DFT results

Task: estimate the DFT-PBEsol result for cubic Be₄TeSe₃ (P-43m).
Answer: aggregate shear-wave velocity VS 3.288 km s⁻¹ and Debye characteristic temperature from elastic data 412.1 K

Task: estimate the DFT-PBEsol result for lonsdaleite Si (uniaxially strained by +1.5% along [11-20]).
Answer: aggregate shear-wave velocity VS 5.106 km s⁻¹ and Debye characteristic temperature from elastic data 618.1 K
In the lab, unstrained Si (Fd-3m) shows a Debye temperature of 625 K (approximate value). In the lab, unstrained Si (cubic, Fd-3m) shows a transverse speed of sound of 5.3 km/s.

Q: What does DFT-PBEsol give for tetragonal GeSiC₂ (P-4m2)?
A: The aggregate shear-wave velocity VS is 5.984 km s⁻¹ and the Debye characteristic temperature from elastic data is 880.1 K.

Q: What does DFT-PBEsol give for cubic Rb₃KBr₄ (rubidium potassium bromide) (Pm-3m)?
A: The aggregate shear-wave velocity VS is 1.480 km s⁻¹ and the Debye characteristic temperature from elastic data is 144.8 K.

Q: What does DFT-PBEsol give for InAlN2 (R3m) (+0.5% biaxial strain in the (0001) plane)?
A: The aggregate shear-wave velocity VS is 3.703 km s⁻¹ and the Debye characteristic temperature from elastic data is 524.1 K.

Task: estimate the DFT-PBEsol result for ZnO (zinc oxide).
Answer: aggregate shear-wave velocity VS 2.674 km s⁻¹ and Debye characteristic temperature from elastic data 393.7 K
Measurements on it find a transverse speed of sound of 3 km/s and a Debye temperature of 416 K (wurtzite, calorimetric, low-temperature limit).

Task: estimate the DFT-PBEsol result for Ge (+0.75% (001) biaxial strain).
Answer: aggregate shear-wave velocity VS 3.007 km s⁻¹ and Debye characteristic temperature from elastic data 347.7 K
In experiments on unstrained Ge (cubic, Fd-3m), the transverse speed of sound is 3.2 km/s. In experiments on unstrained Ge (diamond, Fd-3m), the Debye temperature is 370 K (0 K).

Q: What does DFT-PBE give for tetragonal SnSi₅ (tin silicide) (I-4m2)?
A: The aggregate shear-wave velocity VS is 4.005 km s⁻¹ and the Debye characteristic temperature from elastic data is 466.1 K.

Q: What does PET-OMAD-S (machine-learned potential) give for Cu3Pt (Pm-3m)?
A: The aggregate shear-wave velocity VS is 2.144 km s⁻¹ and the Debye characteristic temperature from elastic data is 310.9 K.

Task: estimate the DFT-PBEsol result for Zn3CdSe4 (P-43m).
Answer: aggregate shear-wave velocity VS 2.102 km s⁻¹ and Debye characteristic temperature from elastic data 244.0 K

Q: What does PET-OMAD-S (machine-learned potential) give for cubic intermetallic Y₂TlAg (Fm-3m)?
A: The aggregate shear-wave velocity VS is 1.781 km s⁻¹ and the Debye characteristic temperature from elastic data is 204.2 K.

Q: What does DFT-PBEsol give for cubic Ca₄SO₃ (Pm-3m)?
A: The aggregate shear-wave velocity VS is 4.523 km s⁻¹ and the Debye characteristic temperature from elastic data is 588.5 K.

Q: What does DFT-PBEsol give for tetragonal GaAlP₂ (gallium aluminum phosphide) (P-4m2)?
A: The aggregate shear-wave velocity VS is 3.893 km s⁻¹ and the Debye characteristic temperature from elastic data is 472.2 K.

Q: What does PET-OMAD-S (machine-learned potential) give for tetragonal KNa₃Mg₄Sb₄ (potassium sodium magnesium antimonide) (I4mm)?
A: The aggregate shear-wave velocity VS is 2.001 km s⁻¹ and the Debye characteristic temperature from elastic data is 218.1 K.

Q: What does DFT-PBEsol give for trigonal Al₃PAs₂ (P3m1)?
A: The aggregate shear-wave velocity VS is 3.550 km s⁻¹ and the Debye characteristic temperature from elastic data is 419.1 K.

Q: What does DFT-PBEsol give for GaSb (gallium antimonide) (+2.4% (001) biaxial strain)?
A: The aggregate shear-wave velocity VS is 2.354 km s⁻¹ and the Debye characteristic temperature from elastic data is 252.0 K.
In the lab, unstrained GaSb (F-43m) shows a transverse speed of sound of 2.52 km/s and a Debye temperature of 265 K (bulk value).